Calculated properties

| formula | system | functional | remark | formation energy (EF = Eg/2) [eV] | equilibrium charge state for a mid-gap Fermi level [e] |
|---|---|---|---|---|---|
| aluminum nitride | cerium atom occupying an aluminum lattice site, atoms exchanged with reservoirs of the pure elements | r2SCAN with HSE06 band edges | not converged with the cell's size; not checked against measurements | 2.89 | 1 |